Relaxed structures from a DFT study of the etch step (*F)(*PF)GaF2 → the surface without it + GaF3(g) (GaF3 leaving; once the site has reacted with 3 F2) on bare GaP(110)

They can include metastable forms and reference structures, such as a clean host or a free molecule. Learned potentials proposed many of the starting structures, and made any amorphous part.

A slab (F4Ga30P30), relaxed in r2SCAN+rVV10 with the first 24 atoms held:
64
Lattice="11.5331 0 0 0 10.8735 0 0 0 22.5" pbc="T T F"
P 1.923 1.507 6
P 5.767 1.509 6
P 9.61 1.507 6
P 1.922 6.945 6.001
P 5.767 6.945 6
P 9.611 6.945 6.001
Ga 0 0.376 6.609
Ga 3.845 0.375 6.609
Ga 7.688 0.375 6.609
Ga 0 5.812 6.609
Ga 3.845 5.813 6.609
Ga 7.689 5.813 6.609
Ga 1.923 2.694 8.055
Ga 5.767 2.695 8.055
Ga 9.611 2.694 8.055
P 0 4.058 8.123
P 3.844 4.06 8.124
P 7.689 4.06 8.124
Ga 1.922 8.131 8.055
Ga 5.767 8.131 8.055
Ga 9.611 8.131 8.055
P 0 9.496 8.125
P 3.844 9.496 8.125
P 7.689 9.496 8.125
Ga 7.714 0.004 10.049
P 5.761 1.349 10.013
P 1.909 1.382 10.043
P 9.629 1.374 10.042
Ga 3.816 5.448 10.039
Ga 7.711 5.452 10.032
P 5.765 6.801 10.034
Ga 0.004 5.422 10.061
P 1.91 6.829 10.06
P 9.624 6.824 10.056
Ga 0.008 10.847 10.073
Ga 3.81 10.869 10.059
Ga 5.748 2.723 11.915
P 3.804 4.038 11.944
P 7.712 4.02 11.917
Ga 5.732 8.224 11.917
P 0.014 4.046 11.985
Ga 9.668 8.15 12.042
Ga 1.905 8.167 12.045
P 7.713 9.501 11.986
P 0.008 9.562 12.019
P 3.821 9.558 11.996
Ga 1.898 2.591 12.097
Ga 9.648 2.639 12.057
Ga 7.868 0.349 13.539
Ga 3.627 5.723 13.502
Ga 7.902 5.699 13.459
Ga 0.011 5.796 13.514
P 5.737 1.299 13.804
P 5.779 6.702 13.781
Ga 3.633 0.064 13.938
Ga 0.012 0.154 13.932
P 9.651 1.576 14.15
P 9.644 6.975 14.145
P 1.891 1.55 14.163
P 1.881 7.004 14.162
F 5.845 2.352 15.02
F 5.854 7.616 15.082
F 3.918 9.764 15.236
F 11.437 9.773 15.194

A slab (F4Ga30P30), relaxed in r2SCAN+rVV10 with the first 24 atoms held:
64
Lattice="11.5331 0 0 0 10.8735 0 0 0 22.5" pbc="T T F"
P 1.923 1.507 6
P 5.767 1.509 6
P 9.61 1.507 6
P 1.922 6.945 6.001
P 5.767 6.945 6
P 9.611 6.945 6.001
Ga 0 0.376 6.609
Ga 3.845 0.375 6.609
Ga 7.688 0.375 6.609
Ga 0 5.812 6.609
Ga 3.845 5.813 6.609
Ga 7.689 5.813 6.609
Ga 1.923 2.694 8.055
Ga 5.767 2.695 8.055
Ga 9.611 2.694 8.055
P 0 4.058 8.123
P 3.844 4.06 8.124
P 7.689 4.06 8.124
Ga 1.922 8.131 8.055
Ga 5.767 8.131 8.055
Ga 9.611 8.131 8.055
P 0 9.496 8.125
P 3.844 9.496 8.125
P 7.689 9.496 8.125
P 1.941 1.339 10.001
P 5.75 1.34 10.001
P 9.612 1.374 10.048
Ga 3.846 5.469 10.043
P 9.612 6.797 10.03
Ga 7.692 10.871 10.043
Ga 11.531 10.871 10.043
Ga 0.019 5.443 10.052
Ga 7.671 5.445 10.052
P 1.93 6.853 10.075
P 5.76 6.854 10.076
Ga 3.846 10.793 10.108
Ga 1.952 2.711 11.891
Ga 5.738 2.711 11.891
P 0.009 9.451 11.94
P 7.682 9.451 11.939
Ga 9.613 2.69 12.026
P 0.01 4.042 11.975
P 7.681 4.041 11.974
P 3.845 4.088 11.984
Ga 9.612 8.085 12.016
Ga 2.045 8.206 12.08
Ga 5.646 8.207 12.082
P 3.845 9.719 12.16
Ga 7.843 0.258 13.474
Ga 11.38 0.259 13.473
Ga 0.029 5.816 13.481
Ga 3.846 5.845 13.536
Ga 7.661 5.815 13.479
P 1.848 1.391 13.877
P 5.839 1.388 13.876
P 9.611 6.92 14.071
P 1.918 6.966 14.112
P 5.774 6.968 14.112
P 9.611 1.53 14.15
Ga 3.844 0.384 14.761
F 1.418 2.525 14.937
F 6.267 2.521 14.937
F 3.846 9.564 15.234
F 3.84 1.382 16.234

A slab (F4Ga30P30), relaxed in r2SCAN+rVV10 with the first 24 atoms held:
64
Lattice="11.5331 0 0 0 10.8735 0 0 0 22.5" pbc="T T F"
P 1.923 1.507 6
P 5.767 1.509 6
P 9.61 1.507 6
P 1.922 6.945 6.001
P 5.767 6.945 6
P 9.611 6.945 6.001
Ga 0 0.376 6.609
Ga 3.845 0.375 6.609
Ga 7.688 0.375 6.609
Ga 0 5.812 6.609
Ga 3.845 5.813 6.609
Ga 7.689 5.813 6.609
Ga 1.923 2.694 8.055
Ga 5.767 2.695 8.055
Ga 9.611 2.694 8.055
P 0 4.058 8.123
P 3.844 4.06 8.124
P 7.689 4.06 8.124
Ga 1.922 8.131 8.055
Ga 5.767 8.131 8.055
Ga 9.611 8.131 8.055
P 0 9.496 8.125
P 3.844 9.496 8.125
P 7.689 9.496 8.125
P 1.939 1.34 10.001
P 5.75 1.34 10.001
P 9.611 1.373 10.048
Ga 3.845 5.468 10.043
P 9.611 6.797 10.03
Ga 7.691 10.87 10.042
Ga 11.53 10.87 10.043
Ga 0.018 5.443 10.051
Ga 7.671 5.445 10.051
P 1.929 6.853 10.076
P 5.76 6.854 10.076
Ga 3.845 10.795 10.107
Ga 1.95 2.711 11.892
Ga 5.738 2.711 11.892
P 0.007 9.451 11.94
P 7.682 9.451 11.939
Ga 9.612 2.69 12.026
P 0.008 4.042 11.973
P 7.681 4.041 11.973
P 3.844 4.086 11.984
Ga 9.61 8.084 12.015
Ga 2.041 8.205 12.082
Ga 5.648 8.206 12.083
P 3.844 9.715 12.158
Ga 7.843 0.259 13.474
Ga 11.377 0.261 13.473
Ga 0.028 5.814 13.48
Ga 3.845 5.844 13.535
Ga 7.66 5.813 13.478
P 1.849 1.384 13.872
P 5.835 1.38 13.87
P 9.611 6.918 14.069
P 1.917 6.963 14.112
P 5.774 6.966 14.112
P 9.609 1.531 14.151
Ga 3.842 0.342 14.725
F 1.434 2.512 14.943
F 6.249 2.507 14.942
F 3.844 9.523 15.207
F 3.84 1.329 16.209

A slab (F6Ga30P30), relaxed in r2SCAN+rVV10 with the first 24 atoms held:
66
Lattice="11.5331 0 0 0 10.8735 0 0 0 22.5" pbc="T T F"
P 1.923 1.507 6
P 5.767 1.509 6
P 9.61 1.507 6
P 1.922 6.945 6.001
P 5.767 6.945 6
P 9.611 6.945 6.001
Ga 0 0.376 6.609
Ga 3.845 0.375 6.609
Ga 7.688 0.375 6.609
Ga 0 5.812 6.609
Ga 3.845 5.813 6.609
Ga 7.689 5.813 6.609
Ga 1.923 2.694 8.055
Ga 5.767 2.695 8.055
Ga 9.611 2.694 8.055
P 0 4.058 8.123
P 3.844 4.06 8.124
P 7.689 4.06 8.124
Ga 1.922 8.131 8.055
Ga 5.767 8.131 8.055
Ga 9.611 8.131 8.055
P 0 9.496 8.125
P 3.844 9.496 8.125
P 7.689 9.496 8.125
P 1.942 1.329 9.997
P 5.758 1.335 10.003
P 9.595 1.368 10.048
Ga 3.877 5.491 10.012
Ga 11.52 5.453 10.031
Ga 7.673 5.436 10.059
P 1.923 6.824 10.062
P 9.597 6.817 10.051
P 5.778 6.867 10.076
Ga 3.858 10.785 10.114
Ga 7.687 10.847 10.06
Ga 11.51 10.87 10.062
Ga 2.013 2.75 11.838
P 11.53 3.993 11.906
P 3.926 4.074 11.907
Ga 2.021 8.305 11.939
Ga 5.798 2.607 11.969
P 7.693 4.033 11.971
Ga 9.602 8.128 12.038
P 7.663 9.494 12.008
P 11.516 9.506 11.98
Ga 9.595 2.622 12.07
Ga 5.636 8.24 12.066
P 3.832 9.74 12.182
Ga 7.686 0.384 13.525
Ga 4.045 5.726 13.505
Ga 11.351 5.668 13.45
Ga 7.658 5.778 13.491
Ga 11.386 0.199 13.704
P 1.909 6.703 13.771
P 1.769 1.577 13.852
P 5.682 1.438 14.034
P 9.581 6.926 14.12
P 5.802 6.993 14.145
P 9.562 1.525 14.178
F 1.293 2.787 14.828
F 6.282 2.69 14.922
F 1.812 7.455 15.166
F 3.575 9.485 15.22
F 0.7 10.088 15.189
Ga 2.492 10.839 15.406
F 2.514 0.699 16.985

A slab (F6Ga30P30), relaxed in r2SCAN+rVV10 with the first 24 atoms held:
66
Lattice="11.5331 0 0 0 10.8735 0 0 0 25" pbc="T T F"
P 1.923 1.507 6
P 5.767 1.509 6
P 9.61 1.507 6
P 1.922 6.945 6.001
P 5.767 6.945 6
P 9.611 6.945 6.001
Ga 0 0.376 6.609
Ga 3.845 0.375 6.609
Ga 7.688 0.375 6.609
Ga 0 5.812 6.609
Ga 3.845 5.813 6.609
Ga 7.689 5.813 6.609
Ga 1.923 2.694 8.055
Ga 5.767 2.695 8.055
Ga 9.611 2.694 8.055
P 0 4.058 8.123
P 3.844 4.06 8.124
P 7.689 4.06 8.124
Ga 1.922 8.131 8.055
Ga 5.767 8.131 8.055
Ga 9.611 8.131 8.055
P 0 9.496 8.125
P 3.844 9.496 8.125
P 7.689 9.496 8.125
P 1.942 1.329 9.997
P 5.758 1.335 10.002
P 9.595 1.369 10.048
Ga 3.878 5.49 10.012
Ga 11.52 5.453 10.031
Ga 7.673 5.437 10.059
P 1.923 6.823 10.062
P 9.597 6.817 10.051
P 5.777 6.867 10.077
Ga 3.858 10.786 10.114
Ga 7.686 10.847 10.06
Ga 11.51 10.871 10.062
Ga 2.013 2.75 11.839
P 11.531 3.994 11.906
P 3.927 4.073 11.907
Ga 2.021 8.304 11.937
Ga 5.799 2.605 11.969
P 7.693 4.032 11.971
Ga 9.601 8.128 12.037
P 7.663 9.495 12.008
P 11.516 9.505 11.979
Ga 9.596 2.622 12.071
Ga 5.636 8.24 12.067
P 3.832 9.739 12.183
Ga 7.687 0.386 13.524
Ga 4.045 5.725 13.505
Ga 11.35 5.669 13.451
Ga 7.658 5.778 13.491
Ga 11.386 0.198 13.702
P 1.91 6.702 13.77
P 1.769 1.577 13.854
P 5.683 1.441 14.037
P 9.58 6.927 14.12
P 5.802 6.993 14.146
P 9.563 1.526 14.178
F 1.29 2.787 14.827
F 6.287 2.693 14.922
F 1.817 7.457 15.164
F 3.578 9.493 15.226
F 0.701 10.084 15.187
Ga 2.487 10.84 15.412
F 2.499 0.701 16.99

A slab (F3Ga29P30), relaxed in r2SCAN+rVV10 with the first 24 atoms held:
62
Lattice="11.5331 0 0 0 10.8735 0 0 0 25" pbc="T T F"
P 1.923 1.507 6
P 5.767 1.509 6
P 9.61 1.507 6
P 1.922 6.945 6.001
P 5.767 6.945 6
P 9.611 6.945 6.001
Ga 0 0.376 6.609
Ga 3.845 0.375 6.609
Ga 7.688 0.375 6.609
Ga 0 5.812 6.609
Ga 3.845 5.813 6.609
Ga 7.689 5.813 6.609
Ga 1.923 2.694 8.055
Ga 5.767 2.695 8.055
Ga 9.611 2.694 8.055
P 0 4.058 8.123
P 3.844 4.06 8.124
P 7.689 4.06 8.124
Ga 1.922 8.131 8.055
Ga 5.767 8.131 8.055
Ga 9.611 8.131 8.055
P 0 9.496 8.125
P 3.844 9.496 8.125
P 7.689 9.496 8.125
Ga 11.525 0.005 10.047
P 1.94 1.344 10.015
P 5.756 1.337 10.007
P 9.602 1.379 10.048
Ga 7.674 5.449 10.05
Ga 3.866 5.454 10.034
Ga 11.528 5.452 10.034
P 1.929 6.814 10.035
P 9.605 6.821 10.052
P 5.766 6.851 10.07
Ga 3.85 10.79 10.127
Ga 7.69 10.858 10.053
P 0.016 4.027 11.924
P 3.855 4.014 11.924
Ga 2.041 8.298 11.881
Ga 1.935 2.613 11.992
Ga 5.779 2.614 11.973
Ga 9.596 2.695 12.035
P 7.668 4.054 11.96
Ga 9.607 8.142 12.033
Ga 5.645 8.233 12.04
P 0.002 9.508 11.984
P 7.672 9.497 11.995
P 3.845 9.723 12.202
Ga 7.745 0.414 13.473
Ga 11.486 0.418 13.47
Ga 4.046 5.695 13.472
Ga 11.356 5.699 13.472
Ga 7.663 5.785 13.49
P 1.934 6.735 13.733
P 5.756 1.453 14.043
P 1.936 1.456 14.06
P 9.615 1.566 14.126
P 9.574 6.949 14.126
P 5.79 6.979 14.124
F 1.292 2.715 14.92
F 6.378 2.717 14.909
F 1.925 7.665 15.039
